Computed values

InGaZnO4 (R3m) with [Ge_In] = 7.7×10²⁰ cm⁻³ (6.25% of all In sites) (crystal with separate Ga and Zn layers, neutral dopants in a periodic supercell, undoped r2SCAN lattice parameters, without SOC) was studied in LAK on r²SCAN geometries (remark: not checked against measurements), where its VBM shift upon doping, with host-core alignment equals 0.005 eV, its band-unfolding weight of the VBM state equals 99 %, its Ge character of the VBM equals 0.0 %, its ΔE_C on doping (host-core aligned) equals -0.096 eV, its spectral weight P_Km(k) of the conduction band edge state equals 98 % and its Ge contribution to the conduction band minimum equals 2.3 %. Within LAK on r²SCAN geometries, 4H-SiC (P63mc) with N on 2.78% of the C sites (1.3×10²¹ cm⁻³) (periodic array of neutral dopants, site beside 4 Si (hexagonal), at the undoped r2SCAN lattice, site symmetry 3m, no spin-orbit coupling) (remark: not checked against measurements; another form is close in energy, and other methods may prefer it) is found to have a VBM shift upon doping, with host-core alignment of -0.055 eV, a band-unfolding weight of the VBM state of 95 %, a N character of the VBM of 0.7 %, a ΔE_C on doping (host-core aligned) of -0.058 eV, a spectral weight P_Km(k) of the conduction band edge state of 100 % and a N contribution to the conduction band minimum of 1.2 %. Within DFT (r2SCAN), β-Ga2O3 (C2/m) with W on 1.67% of the Ga sites (6.3×10²⁰ cm⁻³) (periodic array of neutral dopants, site beside 6 O, at the undoped r2SCAN lattice, site symmetry m, no spin-orbit coupling) (remark: not checked against measurements; dopant states pin the Fermi level, so the carrier count is an estimate) is found to have a VBM shift upon doping, with host-core alignment of -0.020 eV, a band-unfolding weight of the VBM state of 99 %, a W character of the VBM of 0.0 %, a minority-spin VBM minus majority-spin VBM of 0.006 eV, a ΔE_C on doping (host-core aligned) of 0.043 eV and a spectral weight P_Km(k) of the conduction band edge state of 86 %. Within HSE06 on r²SCAN+rVV10 geometries, P-doped 2H-WS2 (P63/mmc) with 2.08% of S sites substituted (7.7×10²⁰ cm⁻³) (ordered uncharged dopants in a bulk layered crystal, r2SCAN+rVV10-optimized lattice of the undoped material, spin-orbit effects ignored) (remark: not checked against measurements) is found to have a VBM shift upon doping, with host-core alignment of 0.164 eV, a band-unfolding weight of the VBM state of 94 %, a P character of the VBM of 3.7 %, a ΔE_C on doping (host-core aligned) of 0.030 eV, a spectral weight P_Km(k) of the conduction band edge state of 98 % and a P contribution to the conduction band minimum of 0.2 %. Within TASK on r²SCAN geometries, Si3Ge (P-4m2) with In on 12.5% of the Ge sites (1.5×10²¹ cm⁻³) (ordered alloy, periodic array of neutral dopants, at the undoped r2SCAN lattice, no spin-orbit coupling) (remark: not checked against measurements) is found to have a VBM shift upon doping, with host-core alignment of 0.313 eV, a band-unfolding weight of the VBM state of 86 %, an In character of the VBM of 10 %, a ΔE_C on doping (host-core aligned) of 0.110 eV, a spectral weight P_Km(k) of the conduction band edge state of 96 % and an In contribution to the conduction band minimum of 4.4 %. Within LAK on r²SCAN geometries, β-Ga2O3 (C2/m) with substitutional Sb_Ga at a concentration of 3.2×10²¹ cm⁻³ (8.33% of Ga sites) (ordered array of neutral impurities, 6 nearest-neighbor O, pure host's r2SCAN lattice, local symmetry C_s, spin-orbit coupling neglected) (remark: not checked against measurements) is found to have a VBM shift upon doping, with host-core alignment of -0.048 eV, a band-unfolding weight of the VBM state of 85 % and a Sb character of the VBM of 0.4 %. Within DFT (r2SCAN), SiGe (space group F-43m) doped with 3.7×10²⁰ cm⁻³ N occupying 1.56% of the Si sublattice (long-range-ordered alloy, regularly spaced neutral dopants, constrained to the pristine r2SCAN cell, no SO coupling) (remark: not checked against measurements) is found to have a VBM shift upon doping, with host-core alignment of -0.025 eV, a band-unfolding weight of the VBM state of 96 %, a N character of the VBM of 0.9 %, a ΔE_C on doping (host-core aligned) of 0.028 eV, a spectral weight P_Km(k) of the conduction band edge state of 84 % and a N contribution to the conduction band minimum of 1.4 %. Within LAK on r²SCAN geometries, InGaZnO4 in the R3m structure with 25% Lu occupancy of the In positions (dopant density 3.1×10²¹ cm⁻³) (crystal with separate Ga and Zn layers, neutral dopants in a periodic supercell, undoped r2SCAN lattice parameters, without SOC) (remark: not checked against measurements) is found to have a VBM shift upon doping, with host-core alignment of -0.019 eV, a band-unfolding weight of the VBM state of 99 %, a Lu character of the VBM of 0.2 %, a ΔE_C on doping (host-core aligned) of 0.258 eV, a spectral weight P_Km(k) of the conduction band edge state of 96 % and a Lu contribution to the conduction band minimum of 2.8 %.